Computed values

At the transition-state theory on r2SCAN+rVV10 level, tricarbonyl(trimethylenemethane)ruthenium adsorbed on a full inhibitor layer of (dimethylamino)trimethylsilane (bound by SiMe3(NMe2) + H* → SiC3H9* + C2H7N; 3.1 per nm²), less one molecule per cell, on m-HfO2(-111) with surface hydroxyls present as bridging OH (2.3 nm⁻²) and terminal OH (2.3 nm⁻²) (at a gas pressure of 10 Pa, in a 1.31 nm² simulation cell) (remark: not checked against measurements; the reference layer relaxed to a lower form; with estimated vibrations) shows a base-10 logarithm of the equilibrium fractional coverage of the intact adsorbate at 250 °C, without reactions of -9.1.

At the transition-state theory on rev-vdW-DF2//r2SCAN+rVV10 level, the reaction [C8H18O3P]* + Mo(CO)6 → [C8H18O3P]Mo(CO)5* + CO at a full inhibitor layer of octylphosphonic acid (bound by OctPO3H2 → PC8H18O3* + ½ H2; 5.0 per nm²), less one molecule per cell, on clean (100)-oriented TiN surface (at a gas pressure of 10 Pa, in a 1.78 nm² simulation cell) (remark: not checked against measurements; from a constrained structure, not a true saddle; the final products' energy is unknown; with estimated vibrations) shows a base-10 logarithm of the per-site net rate in s⁻¹ at 150 °C, assuming no competing reactions of -42.3, a base-10 logarithm of the per-site net rate in s⁻¹ at 250 °C, assuming no competing reactions of -34.6 and a base-10 logarithm of the per-site net rate in s⁻¹ at 350 °C, assuming no competing reactions of -29.3.

According to transition-state theory on r2SCAN+rVV10, bis(diethylamino)silane adsorbed on a full inhibitor layer of aniline (bound by aniline → C6H6N* + ½ H2; 2.7 per nm²) on bare W(110) (1.48 nm² cell) (remark: not checked against measurements; with estimated vibrations) has an Arrhenius activation energy Ea,des for desorption of the intact molecule, T = 250 °C of 0.76 eV, a base-10 logarithm of the Arrhenius A factor for non-dissociative desorption in s⁻¹ at 250 °C of 18.9, a log10(k_des/s⁻¹) for molecular desorption at 150 °C of 9.8, a log10(k_des/s⁻¹) for molecular desorption at 250 °C of 11.6 and a log10(k_des/s⁻¹) for molecular desorption at 350 °C of 12.7.

According to transition-state theory on HSE06-D3(BJ)//r2SCAN+rVV10, the reaction O-[C3H9Si]* + MoO2Cl2 → O-MoO2Cl* + [C3H9Si]Cl at a full inhibitor layer of (dimethylamino)trimethylsilane (bound by SiMe3(NMe2) + H* → SiC3H9* + C2H7N; 2.3 per nm²) on rutile SnO2(110) terminated by 4.7 terminal and 4.7 bridging OH groups per nm² (at a gas pressure of 10 Pa, in a 1.29 nm² simulation cell) (remark: not checked against measurements; an unconfirmed saddle; sensitive to the slab's thickness; with estimated vibrations) has a base-10 logarithm of the per-site net rate in s⁻¹ at 250 °C, assuming no competing reactions of -18.1, a base-10 logarithm of the per-site net rate in s⁻¹ at 400 °C, assuming no competing reactions of -14.1 and a base-10 logarithm of the per-site net rate in s⁻¹ at 550 °C, assuming no competing reactions of -11.5.

According to transition-state theory on r2SCAN+rVV10, HfCl4 adsorbed on a full inhibitor layer of imidazole (bound by imidazole → C3H3N2* + ½ H2; 6.1 per nm²), less one molecule per cell, on bare Cu(111) (1.48 nm² cell) (remark: not checked against measurements; with estimated vibrations) has an Arrhenius activation energy Ea,des for desorption of the intact molecule, T = 250 °C of 0.81 eV, a base-10 logarithm of the Arrhenius A factor for non-dissociative desorption in s⁻¹ at 250 °C of 16.8, a log10(k_des/s⁻¹) for molecular desorption at 150 °C of 7.2, a log10(k_des/s⁻¹) for molecular desorption at 250 °C of 9.1 and a log10(k_des/s⁻¹) for molecular desorption at 350 °C of 10.3.

According to transition-state theory on r2SCAN+rVV10, the reaction [C8H18O3P]* + Mo(CO)6 → [C8H18O3P]Mo(CO)5* + CO at a full inhibitor layer of octylphosphonic acid (bound by OctPO3H2 + OH* → PC8H18O3* + H2O; 4.1 per nm²), less one molecule per cell, on a-SiO2 with a surface OH coverage of 4.1 per nm² (at a gas pressure of 10 Pa, in a 1.45 nm² simulation cell) (remark: not checked against measurements; an unconfirmed saddle; one patch of a glass that a learned potential made; the reference layer relaxed to a lower form; the separated products may be too high; the slab has a lower form; with estimated vibrations) has a base-10 logarithm of the per-site net rate in s⁻¹ at 150 °C, assuming no competing reactions of -17.7, a base-10 logarithm of the per-site net rate in s⁻¹ at 250 °C, assuming no competing reactions of -14.4 and a base-10 logarithm of the per-site net rate in s⁻¹ at 350 °C, assuming no competing reactions of -12.1.

At the transition-state theory on HSE06-D3(BJ)//r2SCAN+rVV10 level, the reaction O-H* + Hf(NMe2)4 → O-Hf(NMe2)3* + HNMe2 (Hf(NMe2)4 = tetrakis(dimethylamido)hafnium) at a full inhibitor layer of butanethiol (bound by BuSH + OH* → C4H9S* + H2O; 5.8 per nm²) on hydroxylated (0001) face of hexagonal La2O3 at an areal OH density of 10.0 nm⁻² (at a gas pressure of 10 Pa, in a 1.20 nm² simulation cell) (remark: not checked against measurements; from a constrained structure, not a true saddle; the final products' energy is unknown; the slab has a lower form; the surface has many forms, and lower ones may exist; with estimated vibrations) shows a base-10 logarithm of the per-site net rate in s⁻¹ at 150 °C, assuming no competing reactions of -125.1, a base-10 logarithm of the per-site net rate in s⁻¹ at 250 °C, assuming no competing reactions of -102.8 and a base-10 logarithm of the per-site net rate in s⁻¹ at 350 °C, assuming no competing reactions of -87.6.

According to transition-state theory on r2SCAN+rVV10, the reaction [C5H7O2]* + TiCl4 → Cl* + [C5H7O2]TiCl3* at a full inhibitor layer of acetylacetone (enol) (bound by Hacac + OH* → C5H7O2* + H2O; 2.0 per nm²), less one molecule per cell, on a-TiO2 with a surface OH coverage of 4.1 per nm² (at a gas pressure of 10 Pa, in a 1.46 nm² simulation cell) (remark: not checked against measurements; from a constrained structure, not a true saddle; one patch of a glass that a learned potential made; the product can fall back, so it assumes a further step that takes 1 s; with estimated vibrations) has a base-10 logarithm of the per-site net rate in s⁻¹ at 150 °C, assuming no competing reactions of -8.5, a base-10 logarithm of the per-site net rate in s⁻¹ at 250 °C, assuming no competing reactions of -9.4 and a base-10 logarithm of the per-site net rate in s⁻¹ at 350 °C, assuming no competing reactions of -10.0.

According to transition-state theory on r2SCAN+rVV10, MoCl5 adsorbed on a full inhibitor layer of (dimethylamino)trimethylsilane (bound by SiMe3(NMe2) → SiC5H14N* + ½ H2; 2.0 per nm²), less one molecule per cell, on bare Rh(111) (0.99 nm² cell) (remark: not checked against measurements; r2SCAN+rVV10's magnetism here may be an artefact; with estimated vibrations) has an Arrhenius activation energy Ea,des for desorption of the intact molecule, T = 400 °C of 4.40 eV, a base-10 logarithm of the Arrhenius A factor for non-dissociative desorption in s⁻¹ at 400 °C of 18.4, a log10(k_des/s⁻¹) for molecular desorption at 250 °C of -24.0, a log10(k_des/s⁻¹) for molecular desorption at 400 °C of -14.5 and a log10(k_des/s⁻¹) for molecular desorption at 550 °C of -8.5.

According to transition-state theory on r2SCAN+rVV10, the reaction [C4H6O2]H* + RuO4 → [C4H6O2]ORuO2(OH)* at a full inhibitor layer of butanoic acid (bound by nPrCOOH → C4H7O2* + ½ H2; 6.3 per nm²) on bare Ru(0001) surface (at a gas pressure of 10 Pa, in a 1.57 nm² simulation cell) (remark: not checked against measurements; an unconfirmed saddle; the adsorbed precursor is ionized, so this holds only at about one per cell; with estimated vibrations) has an Arrhenius activation energy for reaction from the adsorbed state (250 °C) of 1.35 eV, a log10 of the pre-exponential factor for the reaction from the adsorbed state in s⁻¹ at 250 °C of 10.9 and a log10 k_fwd (k_fwd in s⁻¹, adsorbed reactant) at 250 °C of -2.2.

According to HSE06-D3(BJ)//r2SCAN+rVV10, MoCl5 adsorbed on a full inhibitor layer of ethanol (bound by EtOH + OH* → C2H5O* + H2O; 4.5 per nm²) on hydroxylated m-ZrO2(-111) with 4.5 bridging OH/nm² (in-plane cell area 1.33 nm²) (remark: not checked against measurements) has a molecular adsorption energy, E(surface + molecule) − E(surface) − E(molecule) of -0.80 eV.

According to ωB97M-V//r2SCAN+rVV10, the reaction Ru(CO)3(tmm·H)* + H2 → RuH(CO)3* + tmm·H2 on amorphous WO3 with 4.1 OH per nm² (a model of tungsten's native oxide), carrying the product of O-H* + Ru(tmm)(CO)3 → O-Ru(CO)3(tmm·H)* (in-plane cell area 1.46 nm²) (remark: not checked against measurements; one patch of a glass that a learned potential made) has a ΔE_rxn (separated reactants → adsorbed products) of -0.77 eV, a ΔE_rxn (separated reactants → separated products) of -0.20 eV and a reaction energy for desorption of the gaseous product of 0.57 eV.

At the transition-state theory on r2SCAN+rVV10 level, the reaction SiCl4 → SiCl3* + Cl* on clean Si(100)-p(2×2) with buckled dimers (at a gas pressure of 10 Pa, in a 1.18 nm² simulation cell) (remark: this method missed its lab check on sticking probabilities; a lower path may exist; the path was followed in a higher electronic state; the product may have a lower form) shows a base-10 logarithm of the per-site net rate in s⁻¹ at 150 °C, assuming no competing reactions of 0.5, a base-10 logarithm of the per-site net rate in s⁻¹ at 250 °C, assuming no competing reactions of 0.5 and a base-10 logarithm of the per-site net rate in s⁻¹ at 450 °C, assuming no competing reactions of 0.6.

At the transition-state theory on rev-vdW-DF2//r2SCAN+rVV10 level, the reaction MoCl5 → MoCl5* (between the inhibitors) at a full inhibitor layer of butanal (bound by butanal → C4H7O* + ½ H2; 6.1 per nm²), less one molecule per cell, on bare Co(0001) (1.47 nm² cell, gas at 10 Pa) (remark: not checked against measurements; from a constrained structure, not a true saddle; the adsorbed precursor is ionized, so this holds only at about one per cell; the inhibitors move aside, over an unknown barrier; the product can fall back, so it assumes a further step that takes 1 s; the reference layer relaxed to a lower form; the top may be a constrained point on the way into the layer; with estimated vibrations) shows a base-10 logarithm of the per-site net rate in s⁻¹ at 250 °C, assuming no competing reactions of -5.7, a base-10 logarithm of the per-site net rate in s⁻¹ at 400 °C, assuming no competing reactions of -7.6 and a base-10 logarithm of the per-site net rate in s⁻¹ at 550 °C, assuming no competing reactions of -8.7.

According to rev-vdW-DF2//r2SCAN+rVV10, the reaction O-H* + Ru(acac)3 → O-Ru(acac)2* + Hacac (Ru(acac)3 = tris(acetylacetonato)ruthenium) on disordered RuO2 layer on Ru(0001), with 3.8 OH per nm² (a model of ruthenium's native oxide) (in-plane cell area 1.57 nm²) (remark: r2SCAN+rVV10 missed its lab check on barriers; its electronic state is in doubt; one patch of a glass that a learned potential made) has an energy barrier with respect to the adsorbed state of 1.21 eV and an apparent activation energy relative to the separated reactants of -0.20 eV.

At the transition-state theory on rev-vdW-DF2//r2SCAN+rVV10 level, the reaction Ru(tmm)(CO)3 → Ru(tmm)(CO)2* + CO (Ru(tmm)(CO)3 = tricarbonyl(trimethylenemethane)ruthenium) at a full inhibitor layer of pinacolborane (bound by HBpin + H* → BC6H12O2* + H2; 1.7 per nm²), less one molecule per cell, on amorphous Si3N4 with 4.3×10¹⁴ cm⁻² NH2 and 4.3×10¹⁴ cm⁻² NH (at a gas pressure of 10 Pa, in a 1.16 nm² simulation cell) (remark: not checked against measurements; its edge-sharing tetrahedra may be unusually reactive; one patch of a glass that a learned potential made; the slab has a lower form; with estimated vibrations) shows an Arrhenius desorption energy E_des of the gaseous product, T = 250 °C of 0.23 eV and a log10[k_des(product) (s⁻¹)] at 250 °C of 12.0.

At the transition-state theory on r2SCAN+rVV10 (no better than guessing on published processes) level, the initial uptake of dimethylbis(methylcyclopentadienyl)hafnium with no inhibitor on bare C54-TiSi2(001) surface relative to amorphous SiO2 (OH density 4.1 nm⁻²) (under 10 Pa of precursor) (remark: this method missed its lab check on sticking probabilities; first steps on ideal surfaces, not a film's selectivity; one patch of a glass that a learned potential made; the slab has a lower form; this approach missed its lab check on selectivity; uptake on TiSi2(001) may be too high) shows a base-10 logarithm of the TiSi2(001)-to-SiO2 uptake rate ratio at 150 °C of 0.7, a base-10 logarithm of the TiSi2(001)-to-SiO2 uptake rate ratio at 250 °C of 1.7 and a base-10 logarithm of the TiSi2(001)-to-SiO2 uptake rate ratio at 350 °C of 2.3.

According to HSE06-D3(BJ)//r2SCAN+rVV10, the reaction O-H* + MoCl5 → O-MoCl4* + HCl at a full inhibitor layer of (dimethylamino)trimethylsilane (bound by SiMe3(NMe2) + H* → SiC3H9* + C2H7N; 3.3 per nm²), less one molecule per cell, on Si0.5Ge0.5(100) with OH on the Si end and H on the Ge end of each dimer, placed on alternate sides of the row (in-plane cell area 1.22 nm²) (remark: not checked against measurements; an electron may have moved between the precursor and the surface; its electronic state is in doubt; one random arrangement of the alloy) has an apparent activation energy relative to the separated reactants of -0.21 eV, an energy barrier with respect to the adsorbed state of 0.92 eV and a ΔE‡ shift of the TS level by the inhibitor (inhibited − uninhibited, best site on each) of 0.91 eV.

According to r2SCAN+rVV10, the reaction Hf(NMe2)4 → C8H23HfN4* + H* (by C-H scission; Hf(NMe2)4 = tetrakis(dimethylamido)hafnium) on bare TiC(100) (1.21 nm² cell) (remark: this method missed its lab check on barriers) has an energy barrier with respect to the adsorbed state of 1.17 eV and an apparent activation energy relative to the separated reactants of -1.48 eV.

According to transition-state theory on r2SCAN+rVV10, the reaction O-H* + MoO2Cl2 → O-MoO2Cl* + HCl at a full inhibitor layer of pyridine (bound by pyridine → C5H4N* + H*; 2.0 per nm²), less one molecule per cell, on amorphous MoO3 with 4.1 OH per nm² (a model of molybdenum's native oxide) (1.46 nm² cell, gas at 10 Pa) (remark: not checked against measurements; a lower path may exist; from a constrained structure, not a true saddle; one patch of a glass that a learned potential made; the constraint may raise the top; with estimated vibrations) has a log10 of the fraction of impinging molecules that react at 400 °C of -4.8.

At the transition-state theory on ωB97M-V//r2SCAN+rVV10 level, the reaction O-H* + AsH3 → O-AsH2* + H2 (with that O pulled off the surface in the product's settled form, so that the unit has no bond to the surface) on a-Al2O3 with a surface OH coverage of 7.2 per nm² (at a gas pressure of 10 Pa, in a 1.11 nm² simulation cell) (remark: not checked against measurements; a product has no bond to the surface, and might desorb; includes a surface proton's move; one patch of a glass that a learned potential made; the slab has a lower form) shows a log10[k_des(product) (s⁻¹)] at 250 °C of 12.9.

According to RPBE//r2SCAN+rVV10, the reaction butanal → C4H7O* + H* (by C-H scission, on the surface's metal atoms) on bare cubic TaN(100), distorted (in-plane cell area 1.54 nm²) (remark: r2SCAN+rVV10 missed its lab check on barriers; a bond of the adsorbed molecule is much longer than in the gas; a lower path may exist; a structure isn't fully relaxed; its electronic state is in doubt; the ideal slab's distortion is peculiar to this cell) has an energy barrier with respect to the adsorbed state of 1.04 eV.

At the rev-vdW-DF2//r2SCAN+rVV10 level, the reaction Si-H* + Ru(PhEt)(Et-chd) → Si-Ru(PhEt)(Et-chd·H)* (Ru(PhEt)(Et-chd) = (1-ethyl-1,4-cyclohexadiene)(ethylbenzene)ruthenium) on 4H-SiC(0001), with one H on each top Si atom (0.98 nm² cell) (remark: r2SCAN+rVV10 missed its lab check on barriers; a lower path may exist; crowded by its periodic images; its electronic state is in doubt; on the hexagonally stacked one of this polytype's two terraces; the path was followed in a higher electronic state; the saddle may be that of another motion) shows an energy barrier with respect to the adsorbed state of 3.06 eV.

According to transition-state theory on HSE06-D3(BJ)//r2SCAN+rVV10, the reaction Ru(dmbd)(CO)3 → RuC9H10O3* (in which its C bonds to the surface's O; Ru(dmbd)(CO)3 = tricarbonyl(2,3-dimethylbutadiene)ruthenium) on a-InGaZnO4 with a surface OH coverage of 6.9 per nm² (at a gas pressure of 10 Pa, in a 1.16 nm² simulation cell) (remark: r2SCAN+rVV10 missed its lab check on sticking probabilities; one patch of a glass that a learned potential made; the slab has a lower form; with estimated vibrations) has an Arrhenius activation energy for reaction from the adsorbed state (250 °C) of 0.97 eV, a log10 k_fwd (k_fwd in s⁻¹, adsorbed reactant) at 250 °C of 2.4, a log10 of the rate constant of the reverse reaction in s⁻¹ at 250 °C of 5.6 and a log10 of the forward rate per site in s⁻¹ at 250 °C, ignoring the reverse reaction of -3.3.

According to transition-state theory on rev-vdW-DF2//r2SCAN+rVV10, the reaction CoCp2 → Co(C5H5)* + C5H5* (CoCp2 = bis(cyclopentadienyl)cobalt) on bare Mo(110) (1.12 nm² cell, gas at 10 Pa) (remark: this method missed its lab check on sticking probabilities; crowded by its periodic images; from a constrained structure, not a true saddle; the adsorbed molecule has a nearly broken bond; with estimated vibrations) has a log10 k_fwd (k_fwd in s⁻¹, adsorbed reactant) at 250 °C of 0.2.

At the transition-state theory on ωB97M-V//r2SCAN+rVV10 level, the reaction Ru(tmm)(CO)3 → Ru(tmm)(CO)2* + CO (Ru(tmm)(CO)3 = tricarbonyl(trimethylenemethane)ruthenium) at a full inhibitor layer of butylphosphonic acid (bound by BuPO3H2 + OH* → PC4H10O3* + H2O; 4.7 per nm²) on a-Ta2O5 with a surface OH coverage of 4.7 per nm² (at a gas pressure of 10 Pa, in a 1.27 nm² simulation cell) (remark: not checked against measurements; a structure isn't fully relaxed; from a constrained structure, not a true saddle; one patch of a glass that a learned potential made; other bonds change too; the inhibitors move aside, over an unknown barrier; the slab has a lower form; with estimated vibrations) shows a log10 k_fwd (k_fwd in s⁻¹, adsorbed reactant) at 250 °C of -83.4.